| Formula | Symmetry | Case | Method | Result |
|---|---|---|---|---|
| Ca3Zn2Si4 (010) | C2/m | 8.2 Å thick | r2SCAN | mean nearest-neighbour distance 2.573 Å; film thickness (nucleus to nucleus) 6.316 Å; minimum interatomic distance 2.305 Å |
| Au5Cu4 (001) | I4/mmm | 7.3 Å thick | r2SCAN | mean nearest-neighbour distance 2.566 Å; film thickness (nucleus to nucleus) 5.353 Å; minimum interatomic distance 2.485 Å |
| TiNi4Al5 (110) | P4/mmm | 8.1 Å thick | r2SCAN | mean nearest-neighbour distance 2.453 Å; film thickness (nucleus to nucleus) 6.286 Å; minimum interatomic distance 2.356 Å |
| MgZn2 (001) | C2/c | 7.2 Å thick | r2SCAN | mean nearest-neighbour distance 2.733 Å; film thickness (nucleus to nucleus) 5.289 Å; minimum interatomic distance 2.714 Å |
| CaLa4N4 | I4/m | (001) surface, 5.3 Å film | r2SCAN | mean nearest-neighbour distance 2.326 Å; film thickness (nucleus to nucleus) 2.672 Å; minimum interatomic distance 2.300 Å |
| Zr2TiSnTe8 | P2/m | isolated sheet, layer number N = 1 | r2SCAN+D3(BJ) | mean nearest-neighbour distance 2.836 Å; out-of-plane distance between the outermost atoms 3.606 Å; a-axis length 6.907 Å; length of lattice vector b 7.989 Å |
| Ba3NF3 (010) | P21/m | 4.0 Å thick | r2SCAN | mean nearest-neighbour distance 2.481 Å; film thickness (nucleus to nucleus) 2.285 Å; minimum interatomic distance 2.344 Å |
| HfZrAuAg | P4mm | (110) surface, 9.8 Å film | r2SCAN | mean nearest-neighbour distance 2.809 Å; film thickness (nucleus to nucleus) 7.532 Å; minimum interatomic distance 2.715 Å |
| Zr3Ru2Si4 (010) | C2/m | 4.0 Å thick | r2SCAN | mean nearest-neighbour distance 2.462 Å; film thickness (nucleus to nucleus) 2.336 Å; minimum interatomic distance 2.340 Å |
| ScNi | - | (110) film, about 9 Å thick, with Pd for the outermost Ni | PBEsol | mean nearest-neighbour distance 2.677 Å; out-of-plane distance between the outermost atoms 6.914 Å; substituent–host nearest-neighbor distance in the film 2.669 Å |
| NbCoGe (110) | F-43m | 6.0 Å thick | r2SCAN | mean nearest-neighbour distance 2.375 Å; film thickness (nucleus to nucleus) 4.042 Å; minimum interatomic distance 2.345 Å |
| Ni4ZnO5 | - | film with its surfaces parallel to the (001) planes, ~7 Å thick ({110} of the parent cubic lattice), outermost Ni replaced by Co | PBEsol | mean nearest-neighbour distance 1.998 Å; out-of-plane distance between the outermost atoms 5.725 Å; substituent–host nearest-neighbor distance in the film 2.005 Å |
| Nb7Ir6 (10-11) | R-3m | 4.5 Å thick | r2SCAN | mean nearest-neighbour distance 2.576 Å; film thickness (nucleus to nucleus) 3.695 Å; minimum interatomic distance 2.535 Å |
| NbFeGe (010) | Pnma | 3.8 Å thick | r2SCAN | mean nearest-neighbour distance 2.370 Å; film thickness (nucleus to nucleus) 2.577 Å; minimum interatomic distance 2.307 Å |
| La3Zn2 (001) | I4/mmm | 9.5 Å thick | r2SCAN | mean nearest-neighbour distance 3.161 Å; film thickness (nucleus to nucleus) 6.902 Å; minimum interatomic distance 3.129 Å |
| Mn2ZnC (11-20) | R3m | 4.2 Å thick | PBEsol | mean nearest-neighbour distance 2.023 Å; film thickness (nucleus to nucleus) 2.871 Å; minimum interatomic distance 1.847 Å |